DFT results

ordered Sc2Mo0.5W0.5N4 (F222, No. 22); optB88-vdW; calculated energy band gap: 0.67 eV
ordered Sn0.75Ge0.25Se (Pm, No. 6), uniaxial ε_[010] = -2.25%, ε⊥ = 0; DFT-r2SCAN; calculated energy band gap: 0.54 eV